Simulation summary

Ge₂Si in P3m1, #156, As substituting for Ge (next to 3 Ge and 1 Si), biaxially strained by +4.5% in the (0001) plane ({111} in cubic notation), 6.25% replaced by arsenic
functional: DFT (PBEsol)
theoretical gap between the highest occupied and lowest unoccupied levels: 0.000 eV

ordered In₀.₅Sc₀.₅N in Cm, #8, C substituting for N (site 2 of 6), 1/18 substitution
functional: B3LYP
theoretical gap between the highest occupied and lowest unoccupied levels: 1.866 eV
total magnetization of the cell: 1 μB
maximum local spin moment: 0.505 μB

SnPtS2Se2 in P3m1, N substituting for S (next to 3 Pt), 1 in 8
functional: revTPSS
theoretical gap between the highest occupied and lowest unoccupied levels: 0.088 eV

SnSSe in P3m1, Cl substituting for S (site 1 of 2), 1 in 8
functional: PBE+D3
theoretical gap between the highest occupied and lowest unoccupied levels: 0.000 eV

Bi₂OS₂, neutral missing O atom in a sheet, 20 atoms/cell
functional: DFT (r2SCAN)
theoretical gap between the highest occupied and lowest unoccupied levels: 0.185 eV

Sn₂Pb₃Se₄Te in I4mm, #107, neutral antisite Te on the Pb sublattice (next to 2 Se and 4 Te), 30 atoms/cell
functional: hybrid DFT (HSE06)
remark: doubtful: the step to a band edge, which was taken from another method's bands, may not hold here
theoretical gap between the highest occupied and lowest unoccupied levels: 0.000 eV

MgPb₇S₈ in P2/m, #10, Ga substituting for Pb (site 3 of 5), doped with 14.3% gallium
functional: DFT (PBEsol)
theoretical gap between the highest occupied and lowest unoccupied levels: 0.000 eV

2H-WSe2 in P63/mmc, V substituting for W, under -0.5% of biaxial strain in the (0001) plane, 12.5% V
functional: hybrid DFT (HSE06)
theoretical gap between the highest occupied and lowest unoccupied levels: 0.000 eV

Li₃Sb in Fm-3m, #225, neutral missing Sb atom, 32 atoms/cell
functional: PBE0
theoretical gap between the highest occupied and lowest unoccupied levels: 0.020 eV
maximum local spin moment: 0.019 μB

YAlN2 in P3m1, C substituting for N (site 6 of 6), 16.7% C
functional: hybrid DFT (HSE06)
remark: doubtful: the step to a band edge, which was taken from another method's bands, may not hold here
theoretical gap between the highest occupied and lowest unoccupied levels: 0.000 eV

InAl₅Sb₆ in C222, #21, neutral Al self-interstitial, 24 atoms/cell
functional: DFT (PBE)
theoretical gap between the highest occupied and lowest unoccupied levels: 0.000 eV

RbAu in Pm-3m, #221, Ba substituting for Rb, doped with 12.5% barium
functional: DFT (PBE)
theoretical gap between the highest occupied and lowest unoccupied levels: 0.000 eV